Computed values

We ran r²SCAN on La4NiPt (space group P2_1/m) and found that its net spin moment is 0.00 μB/atom.

When AuF6Pt (space group P-1) is calculated with r²SCAN, the EFG tensor eigenvalue Vzz for Au is -30.4 ×10²¹ V/m², the gold electric field gradient (EFG) asymmetry parameter is 0.25, the magnitude of the Au quadrupole coupling constant is 402 MHz and the highest pure quadrupole resonance frequency of gold is 203 MHz.

We ran HSE06 on As(Cu) in aktashite (As4Cu6Hg3S12) (Wyckoff 9b, (x, y, z) = (0.03, 0.6, 0)) (remark: further charges may be stable) and found that its E(+2/+1) - E_VBM is 0.16 eV, its E_CBM - E(+2/+1) is 1.09 eV, its E(+1/0) - E_VBM is 0.34 eV and its donor ionization energy (+1/0) is 0.91 eV.

We ran r²SCAN on Au2Ca5Sb (space group I4/mcm) and found that its EFG tensor eigenvalue Vzz for Au is -10.3 ×10²¹ V/m², its gold electric field gradient (EFG) asymmetry parameter is 0.01, its magnitude of the Au quadrupole coupling constant is 136 MHz and its highest pure quadrupole resonance frequency of gold is 68.0 MHz.

When CoIr2Te6 (space group C2/m) is calculated with r2SCAN + spin-orbit coupling, the orbital moment μL of Co for spins parallel to [1 0 0.89] is 0.067 Bohr magnetons and the orbital moment μL of Ir for spins parallel to [1 0 0.89] is 0.001 Bohr magnetons.

We ran r²SCAN on CrNi5Pt2 (space group Pbam) and found that its volume per atom is 12.2 Å^3/atom.

We ran HSE06 + spin-orbit coupling on electrons in C8H7CuO2S (space group Pc) and found that its Seebeck coefficient at 900 K and a carrier concentration of 1e+18 cm⁻³ is -688 μV/K, its Seebeck coefficient at 900 K and a carrier concentration of 1e+19 cm⁻³ is -490 μV/K, its Seebeck coefficient at 900 K and a carrier concentration of 1e+20 cm⁻³ is -296 μV/K and its Seebeck coefficient at 900 K and a carrier concentration of 1e+21 cm⁻³ is -128 μV/K.

When O8P2VZr (space group C2/m) is calculated with r2SCAN + spin-orbit coupling, the magnetic anisotropy constant K is 0.015 MJ/m³ and the MAE is 0.014 meV per magnetic atom.

When AlAs0.1875Sb0.8125/InAs0.6875Sb0.3125 on GaSb(001) is calculated with HSE06 + spin-orbit coupling, the valence band step from InAs0.6875Sb0.3125 to AlAs0.1875Sb0.8125 is -0.210 eV and the calculated band gap Eg of InAs0.6875Sb0.3125 is 0.097 eV.

We ran r2SCAN + spin-orbit coupling on MnNi3 (space group Cmmm) and found that its magnetic anisotropy constant K is 0.14 MJ/m³, its MAE is 0.0099 meV per magnetic atom, its magnetocrystalline anisotropy field μ₀H_A is 0.24 T, its magnetic hardness parameter √(K/(μ₀M_s²)) is 0.28 and its upper bound on (BH)_max is 237 kJ/m³. Experimentally, MnNi3 (L1_2, Pm-3m) has a magnetic anisotropy constant of 0.03 MJ/m³.

When AsRhV (space group Pnma) is calculated with r²SCAN, the TN is 556 K and the lowest magnon velocity is 39 km s⁻¹.

When a Pt3Sn(111) coating on LiTaO3(11−20) (lithium niobate structure) is calculated with r2SCAN+rVV10 (remark: this method failed a lab check: a work of adhesion's change between two substrates), the interface separation energy is 0.98 J/m², the Wad (capped at 2γ_metal) is 0.98 J/m² and the θc is 115 °.

When AlFe2Ni5 (space group I4/mmm) is calculated with r2SCAN + spin-orbit coupling, the magnetic anisotropy constant K is -0.28 MJ/m³ and the MAE is -0.026 meV per magnetic atom.

When the tetragonal Bi2O2Se(103)/cubic CuBr(110) interface is calculated with r2SCAN+rVV10 with HSE06 band edges, the conduction band step from CuBr to Bi2O2Se is -1.89 eV.

When LiAuCm4O8 (space group Cmmm) is calculated with r²SCAN, the EFG tensor eigenvalue Vzz for Au is 24.4 ×10²¹ V/m² and the gold electric field gradient (EFG) asymmetry parameter is 0.00.

When AgO4S (space group P-1) (T/K = 300) is calculated with r²SCAN, the frequency below which phonons contribute 90% of κL is 186 cm⁻¹.